First-principles data

HfFeRhAl in F-43m, cubic
functional: GGA-PBEsol
remark: without LO-TO splitting
highest zone-center phonon: 295 cm⁻¹

HfTaGe in I4/mmm, tetragonal, point defect Pb<sub>Ge</sub>, 1/10 substitution
functional: HSE
substitution energy: 2.19 eV

In<sub>2</sub>B<sub>2</sub>As<sub>3</sub>Sb in Cm, monoclinic, (010) surface, 3.7 Å thick film
functional: HSEsol
remark: doubtful: this k-mesh is coarse for a metal
ionization energy: 5.37 eV

Cr<sub>3</sub>C<sub>2</sub> in Cmcm, orthorhombic, point defect N<sub>C</sub> (6-fold site), 1/12 substitution
functional: r2SCAN+rVV10
substitution energy: -1.04 eV